Calculated properties

LuTiO3 (Cc) / r2SCAN+U / mean atoms-in-molecules (AIM) basin volume for Lu 11.5 Å3 / mean atoms-in-molecules (AIM) basin volume for Ti 9.3 Å3 / mean atoms-in-molecules (AIM) basin volume for O 13.4 Å3
monoclinic Cs$_3$LaPu$_2$S$_6$ (C2/m, No. 12) / r2SCAN+rVV10 / mean atoms-in-molecules (AIM) basin volume for Cs 36.8 Å3 / mean atoms-in-molecules (AIM) basin volume for La 21.5 Å3 / mean atoms-in-molecules (AIM) basin volume for Pu 21.1 Å3 / mean atoms-in-molecules (AIM) basin volume for S 32.8 Å3
monoclinic NiSnF$_4$ (C2, No. 5) / r2SCAN+U+rVV10 / mean atoms-in-molecules (AIM) basin volume for Ni 8.8 Å3 / mean atoms-in-molecules (AIM) basin volume for Sn 21.0 Å3 / mean atoms-in-molecules (AIM) basin volume for F 13.2 Å3
Ca5Sb3Br (P63/mcm) / r2SCAN+rVV10 / mean atoms-in-molecules (AIM) basin volume for Ca 15.1 Å3 / mean atoms-in-molecules (AIM) basin volume for Sb 50.3 Å3 / mean atoms-in-molecules (AIM) basin volume for Br 30.3 Å3
tetragonal Au$_5$SiSb (P4/mmm, No. 123) / r²SCAN / mean atoms-in-molecules (AIM) basin volume for Au 20.2 Å3 / mean atoms-in-molecules (AIM) basin volume for Si 11.0 Å3 / mean atoms-in-molecules (AIM) basin volume for Sb 19.6 Å3
triclinic C$_{15}$H$_9$BrN$_2$O$_3$S (P$\bar{1}$, No. 2) / r2SCAN+rVV10 / mean atoms-in-molecules (AIM) basin volume for C 9.9 Å3 / mean atoms-in-molecules (AIM) basin volume for H 6.0 Å3 / mean atoms-in-molecules (AIM) basin volume for O 17.6 Å3 / mean atoms-in-molecules (AIM) basin volume for N 11.3 Å3 / mean atoms-in-molecules (AIM) basin volume for S 22.3 Å3 / mean atoms-in-molecules (AIM) basin volume for Br 35.7 Å3
tetragonal V$_2$Rh$_2$Pd (P4/mbm, No. 127) / r²SCAN / mean atoms-in-molecules (AIM) basin volume for V 9.6 Å3 / mean atoms-in-molecules (AIM) basin volume for Rh 17.0 Å3 / mean atoms-in-molecules (AIM) basin volume for Pd 17.7 Å3
Rh2HfSi (Cmcm) / r²SCAN / mean atoms-in-molecules (AIM) basin volume for Rh 18.1 Å3 / mean atoms-in-molecules (AIM) basin volume for Hf 12.8 Å3 / mean atoms-in-molecules (AIM) basin volume for Si 11.5 Å3
Y3Ni2Zn9 (Immm) / r²SCAN / mean atoms-in-molecules (AIM) basin volume for Y 15.7 Å3 / mean atoms-in-molecules (AIM) basin volume for Ni 15.9 Å3 / mean atoms-in-molecules (AIM) basin volume for Zn 17.3 Å3
tetragonal Ir$_2$CrGa (I4/mmm, No. 139) / r²SCAN / mean atoms-in-molecules (AIM) basin volume for Ir 17.8 Å3 / mean atoms-in-molecules (AIM) basin volume for Cr 9.1 Å3 / mean atoms-in-molecules (AIM) basin volume for Ga 10.2 Å3
monoclinic BiSnSe$_2$I (P2$_1$/m, No. 11) / r2SCAN+rVV10 / mean atoms-in-molecules (AIM) basin volume for Bi 23.7 Å3 / mean atoms-in-molecules (AIM) basin volume for Sn 31.5 Å3 / mean atoms-in-molecules (AIM) basin volume for Se 34.9 Å3 / mean atoms-in-molecules (AIM) basin volume for I 49.4 Å3
Sc3PdZn3Ge2 (P-62m) / r²SCAN / mean atoms-in-molecules (AIM) basin volume for Sc 11.6 Å3 / mean atoms-in-molecules (AIM) basin volume for Pd 22.4 Å3 / mean atoms-in-molecules (AIM) basin volume for Zn 15.6 Å3 / mean atoms-in-molecules (AIM) basin volume for Ge 25.1 Å3
orthorhombic Ca$_3$SbP (Pmmn, No. 59) / r2SCAN+rVV10 / mean atoms-in-molecules (AIM) basin volume for Ca 15.6 Å3 / mean atoms-in-molecules (AIM) basin volume for Sb 55.5 Å3 / mean atoms-in-molecules (AIM) basin volume for P 40.7 Å3
orthorhombic K$_3$Sm(BO$_3$)$_2$ (Pnma, No. 62) / r²SCAN / mean atoms-in-molecules (AIM) basin volume for K 19.3 Å3 / mean atoms-in-molecules (AIM) basin volume for Sm 15.1 Å3 / mean atoms-in-molecules (AIM) basin volume for B 1.8 Å3 / mean atoms-in-molecules (AIM) basin volume for O 17.0 Å3
orthorhombic RbSrSb (Pnma, No. 62) / r2SCAN+rVV10 / mean atoms-in-molecules (AIM) basin volume for Rb 32.3 Å3 / mean atoms-in-molecules (AIM) basin volume for Sr 24.2 Å3 / mean atoms-in-molecules (AIM) basin volume for Sb 67.4 Å3
triclinic Hf$_2$ON$_2$ (P1, No. 1) / r²SCAN / mean atoms-in-molecules (AIM) basin volume for Hf 10.7 Å3 / mean atoms-in-molecules (AIM) basin volume for O 12.8 Å3 / mean atoms-in-molecules (AIM) basin volume for N 14.6 Å3